Calculated properties

formula	space group	functional	computed excess of the least direct gap over the band gap in TASK [eV]
Ca6TiO8	No. 225	TASK	0.00
SnAs2S6	No. 146	TASK	0.35